formula; case; method; remark; result
CHCC adsorbed on W(110); -; rev-vdW-DF2; -; "net adsorbate charge (Bader partitioning of the electron density) -1.92 e; adsorption-induced work function shift Δφ for a surface area of 1.14 nm² per adsorbate -0.14 eV; highest harmonic wavenumber of the adsorbate 2990 cm⁻¹"
HBr adsorbed on bare TiN(111), ending in Ti; coverage 1.08 per nm², intact; r2SCAN+rVV10; "the slab's magnetism is unchecked; the slab's magnetism is probably much exaggerated; at best metastable, as a reacted form is lower in r2SCAN+rVV10"; "Bader net charge on the adsorbed molecule or its fragments -0.15 e; work function shift upon adsorption -0.51 eV; absolute Hirshfeld spin moment of the adsorbate 0.15 μ_B"
SiH3(NEt2) adsorbed on Si0.5Ge0.5(100)-(2×1), with one H on each dimer atom; adsorbed as the whole molecule, 0.82 per square nanometre; r2SCAN+rVV10; one random arrangement of the alloy; "Bader net charge on the adsorbed molecule or its fragments -0.02 e; vacuum level shift upon adsorption -0.25 eV"
SiF2N(CH3)2 on the Ni/Si-terminated (111) surface of NiSi; -; rev-vdW-DF2; -; "net adsorbate charge (Bader partitioning of the electron density) -0.20 e; adsorption-induced work function shift Δφ for a surface area of 1.16 nm² per adsorbate -0.44 eV; highest harmonic wavenumber of the adsorbate 3048 cm⁻¹"
acetylacetone (enol) adsorbed on GaN(0001), with NH2 on three in four of the top Ga atoms and NH3 on the rest; adsorbed as the whole molecule, 0.95 per square nanometre; r2SCAN+rVV10; the slab has an unscreened polarization field; "Bader net charge on the adsorbed molecule or its fragments -0.02 e; vacuum level shift upon adsorption -0.29 eV"
AlMe2Cl adsorbed on a free monolayer of MoS2, with one top S in 16 missing; adsorbed as the whole molecule, 0.72 per square nanometre; r2SCAN+rVV10; -; "Bader net charge on the adsorbed molecule or its fragments 0.02 e; vacuum level shift upon adsorption 0.25 eV"
Ta(NH3) adsorbed on N-terminated ε-TaN(10-11); -; rev-vdW-DF2; -; "net adsorbate charge (Bader partitioning of the electron density) 1.05 e; adsorption-induced work function shift Δφ for a surface area of 1.12 nm² per adsorbate -1.34 eV; highest harmonic wavenumber of the adsorbate 3387 cm⁻¹"
atomic N adsorbed on bare CoSi2(111), ending in a Si-Co-Si trilayer; coverage of 0.91 nm⁻²; r2SCAN+rVV10; a bond of the surface opens; "Bader net charge on the adsorbed molecule or its fragments -2.24 e; work function shift upon adsorption -0.23 eV; absolute Hirshfeld spin moment of the adsorbate 0.00 μ_B"
AlHCl adsorbed on the (110) facet of Al3Ti with Al as the terminating layer; -; rev-vdW-DF2; -; "net adsorbate charge (Bader partitioning of the electron density) -0.71 e; adsorption-induced work function shift Δφ for a surface area of 1.4 nm² per adsorbate 0.38 eV; highest harmonic wavenumber of the adsorbate 1283 cm⁻¹"
SiHI adsorbed on Mo(321); -; rev-vdW-DF2; some starts fell apart, so it may be short-lived; "net adsorbate charge (Bader partitioning of the electron density) -0.53 e; adsorption-induced work function shift Δφ for a surface area of 1.11 nm² per adsorbate 0.33 eV; highest harmonic wavenumber of the adsorbate 1430 cm⁻¹"
H2S adsorbed on bare WC(0001), ending in W; coverage 1.14 per nm², intact; r2SCAN+rVV10; at best metastable, as a reacted form is lower in r2SCAN+rVV10; "Bader net charge on the adsorbed molecule or its fragments -0.31 e; work function shift upon adsorption -0.95 eV"
SiClN(CH3)2 surface species on an MoSi2(112) slab (tetragonal, Si-terminated); -; rev-vdW-DF2; -; "net adsorbate charge (Bader partitioning of the electron density) -0.35 e; adsorption-induced work function shift Δφ for a surface area of 1.24 nm² per adsorbate -0.64 eV; highest harmonic wavenumber of the adsorbate 3029 cm⁻¹"
tBuOH adsorbed on bare Ru(0001); adsorbed as the whole molecule, 0.99 per square nanometre; r2SCAN+rVV10; -; "Bader net charge on the adsorbed molecule or its fragments 0.02 e; work function shift upon adsorption -1.26 eV"
HCN adsorbed on Ir(111) with a precoverage of 5.8 CH nm⁻²; surface cell area 1.03 nm²; rev-vdW-DF2; -; "net adsorbate charge (Bader partitioning of the electron density) -0.40 e; adsorbate-induced work function change 0.01 eV; highest harmonic wavenumber of the adsorbate 2955 cm⁻¹"
adsorption system of Cl2 on hydroxylated ZrO2(-111) (monoclinic phase), 4.5 bridging OH nm^-2; adsorbed as the whole molecule, 0.75 per square nanometre; r2SCAN+rVV10; "at best metastable, as a reacted form is lower in r2SCAN+rVV10; a bond of the surface opens"; "Bader net charge on the adsorbed molecule or its fragments -0.39 e; vacuum level shift upon adsorption 0.28 eV"
atomic Cu adsorbed on Al-terminated θ-CuAl2(001) precovered with 21.9 Cu per nm²; 1.46 nm² cell; rev-vdW-DF2; "the surface itself rearranges; the layer rearranges into a lower form than its reference; the layer has a lower arrangement that the search missed; the layer is metastable"; "net adsorbate charge (Bader partitioning of the electron density) -0.15 e; adsorbate-induced work function change 0.03 eV; highest harmonic wavenumber of the adsorbate 155 cm⁻¹"
CH2CH adsorbed on Hf/N-terminated HfN(100); -; rev-vdW-DF2; the program warned about an electronic state; "net adsorbate charge (Bader partitioning of the electron density) -0.74 e; adsorption-induced work function shift Δφ for a surface area of 1.03 nm² per adsorbate 0.22 eV; highest harmonic wavenumber of the adsorbate 3018 cm⁻¹"
atomic H on Cu(111); -; rev-vdW-DF2; -; "net adsorbate charge (Bader partitioning of the electron density) -0.27 e; adsorption-induced work function shift Δφ for a surface area of 0.9 nm² per adsorbate -0.01 eV; highest harmonic wavenumber of the adsorbate 1028 cm⁻¹"
MoN(CO)2 adsorbed on Mo/N-terminated β-Mo2N(001); -; rev-vdW-DF2; some starts fell apart, so it may be short-lived; "net adsorbate charge (Bader partitioning of the electron density) -1.52 e; adsorption-induced work function shift Δφ for a surface area of 1.08 nm² per adsorbate 0.51 eV; highest harmonic wavenumber of the adsorbate 1552 cm⁻¹"
Al(C2H5)F adsorbate on Al-terminated γ-TiAl (110); -; rev-vdW-DF2; -; "net adsorbate charge (Bader partitioning of the electron density) -0.58 e; adsorption-induced work function shift Δφ for a surface area of 1.37 nm² per adsorbate 0.00 eV; highest harmonic wavenumber of the adsorbate 2970 cm⁻¹"
Al(111) with adsorbed HF and no other surface species or termination layer; adsorbed as the whole molecule, 0.91 per square nanometre; r2SCAN+rVV10; some Bader basins are ill defined; Bader net charge on the adsorbed molecule or its fragments -0.08 e
Ir(CH2CHCH2)3 on Al/Ir-terminated IrAl(110) in the presence of preadsorbed CH2CHCH2 (2.8 × 10¹⁴ cm⁻²); surface cell area 1.79 nm²; rev-vdW-DF2; -; "net adsorbate charge (Bader partitioning of the electron density) -0.05 e; adsorbate-induced work function change -0.11 eV; highest harmonic wavenumber of the adsorbate 3104 cm⁻¹"
RuO4 adsorbate on a bare α-MoO3(010) slab; adsorbed as the whole molecule, 0.77 per square nanometre; r2SCAN+rVV10; -; "Bader net charge on the adsorbed molecule or its fragments 0.00 e; vacuum level shift upon adsorption -0.07 eV"
hexafluorobutadiene adsorbed on hydroxylated hexagonal La2O3(0001), with 10.0 OH per nm²; adsorbed as the whole molecule, 0.83 per square nanometre; r2SCAN+rVV10; "one of several forms of this termination; the surface is metastable, as it has a lower form; a bond of the surface opens"; "Bader net charge on the adsorbed molecule or its fragments -0.33 e; vacuum level shift upon adsorption 1.24 eV"
atomic Ni adsorbed on Al/Ni-terminated NiAl(110) precovered with 12.8 Al per nm²; surface cell area 0.94 nm²; rev-vdW-DF2; -; "net adsorbate charge (Bader partitioning of the electron density) -1.39 e; adsorbate-induced work function change -0.07 eV; highest harmonic wavenumber of the adsorbate 166 cm⁻¹"
CH3CH2CH adsorbate on a Si/Ti-terminated (131) slab of C54-type TiSi2 (bulk axes a < b < c); -; rev-vdW-DF2; -; "net adsorbate charge (Bader partitioning of the electron density) -1.15 e; adsorption-induced work function shift Δφ for a surface area of 1.11 nm² per adsorbate -0.46 eV; highest harmonic wavenumber of the adsorbate 3020 cm⁻¹"
SnBr4 adsorbed on the α-cristobalite SiO2 (101) surface (4.9 single silanols nm⁻²); adsorbed as the whole molecule, 0.61 per square nanometre; r2SCAN+rVV10; -; "Bader net charge on the adsorbed molecule or its fragments 0.02 e; vacuum level shift upon adsorption 0.34 eV"
IrCl2(ads) on IrSi(011) (b < a < c setting) with outermost Si layer; -; rev-vdW-DF2; -; "net adsorbate charge (Bader partitioning of the electron density) -1.35 e; adsorption-induced work function shift Δφ for a surface area of 1.57 nm² per adsorbate 0.14 eV; highest harmonic wavenumber of the adsorbate 268 cm⁻¹"
Co(CH3CH(CH2)NC(CH3)NCH(CH3)CH3) on the Co(0001) surface; -; rev-vdW-DF2; -; "net adsorbate charge (Bader partitioning of the electron density) -0.50 e; adsorption-induced work function shift Δφ for a surface area of 1.33 nm² per adsorbate -1.37 eV; highest harmonic wavenumber of the adsorbate 3048 cm⁻¹"
Al(Me-amd)I adsorbed on Al/Sc-terminated Al3Sc(111); Me-amd: N,N'-dimethylacetamidinate; rev-vdW-DF2; -; "net adsorbate charge (Bader partitioning of the electron density) -0.26 e; adsorption-induced work function shift Δφ for a surface area of 1.16 nm² per adsorbate -0.73 eV; highest harmonic wavenumber of the adsorbate 3054 cm⁻¹"
NH2NH adsorbed on the Rh (111) facet; -; rev-vdW-DF2; -; "net adsorbate charge (Bader partitioning of the electron density) -0.14 e; adsorption-induced work function shift Δφ for a surface area of 1.01 nm² per adsorbate -1.10 eV; highest harmonic wavenumber of the adsorbate 3370 cm⁻¹"
BCl adsorbed on the Ni (111) facet; -; rev-vdW-DF2; -; "net adsorbate charge (Bader partitioning of the electron density) 0.02 e; adsorption-induced work function shift Δφ for a surface area of 0.85 nm² per adsorbate 0.04 eV; highest harmonic wavenumber of the adsorbate 921 cm⁻¹"